Ba3Zn4Ge4 in Immm by DFT (r2SCAN) -> absorption of a small sphere in water (400 to 700 nm) 13 μm²/μm³, absorption of a small sphere in water (700 to 1350 nm) 4.9 μm²/μm³
La5Pt4Au in Immm by DFT (r2SCAN) -> absorption of a small sphere in water (400 to 700 nm) 24 μm²/μm³, absorption of a small sphere in water (700 to 1350 nm) 4.1 μm²/μm³
Ni7Sn in Fm-3m by DFT (r2SCAN) -> absorption of a small sphere in water (400 to 700 nm) 18 μm²/μm³, absorption of a small sphere in water (700 to 1350 nm) 3.7 μm²/μm³
Ba3AuIn in Fmmm by DFT (r2SCAN) -> absorption of a small sphere in water (400 to 700 nm) 34 μm²/μm³, absorption of a small sphere in water (700 to 1350 nm) 7.7 μm²/μm³
EuRh2Ge2 in I4/mmm by DFT (r2SCAN) -> absorption of a small sphere in water (400 to 700 nm) 18 μm²/μm³, absorption of a small sphere in water (700 to 1350 nm) 6.5 μm²/μm³
SrPt3Ge in P4/nmm by DFT (r2SCAN) -> absorption of a small sphere in water (400 to 700 nm) 17 μm²/μm³, absorption of a small sphere in water (700 to 1350 nm) 3.9 μm²/μm³
tetragonal Ba-Pd-Ag-Sn compound Ba2PdAg3Sn4 in P-4m2 by DFT (r2SCAN) -> absorption of a small sphere in water (400 to 700 nm) 27 μm²/μm³, absorption of a small sphere in water (700 to 1350 nm) 5.9 μm²/μm³
trigonal AgAuNb2Se4 (silver gold niobium selenide) in P-3m1 by DFT (r2SCAN) -> absorption of a small sphere in water (400 to 700 nm) 8.7 μm²/μm³, absorption of a small sphere in water (700 to 1350 nm) 4.2 μm²/μm³
SrZnSb2 in P4/nmm by r2SCAN+rVV10 -> absorption of a small sphere in water (400 to 700 nm) 8.5 μm²/μm³, absorption of a small sphere in water (700 to 1350 nm) 11 μm²/μm³
tetragonal PrNiB4 (praseodymium nickel boride) in I4/mmm by DFT (r2SCAN) -> absorption of a small sphere in water (400 to 700 nm) 17 μm²/μm³, absorption of a small sphere in water (700 to 1350 nm) 6.0 μm²/μm³
MgPd3Au4 in C222 by DFT (r2SCAN) -> absorption of a small sphere in water (400 to 700 nm) 21 μm²/μm³, absorption of a small sphere in water (700 to 1350 nm) 5.3 μm²/μm³
HfTiZnIn in P4mm by DFT (r2SCAN) -> absorption of a small sphere in water (400 to 700 nm) 16 μm²/μm³, absorption of a small sphere in water (700 to 1350 nm) 5.8 μm²/μm³
Y6Mg5Zn in Cmmm by DFT (r2SCAN) -> absorption of a small sphere in water (400 to 700 nm) 19 μm²/μm³, absorption of a small sphere in water (700 to 1350 nm) 6.7 μm²/μm³
hexagonal La-Pd-Ag compound LaPdAg in P-62m by DFT (r2SCAN) -> absorption of a small sphere in water (400 to 700 nm) 21 μm²/μm³, absorption of a small sphere in water (700 to 1350 nm) 5.5 μm²/μm³
Sc5Al in P4/mmm by DFT (r2SCAN) -> absorption of a small sphere in water (400 to 700 nm) 19 μm²/μm³, absorption of a small sphere in water (700 to 1350 nm) 6.5 μm²/μm³
Rh2ZnSn2 in P4/mbm by DFT (r2SCAN) -> absorption of a small sphere in water (400 to 700 nm) 17 μm²/μm³, absorption of a small sphere in water (700 to 1350 nm) 5.9 μm²/μm³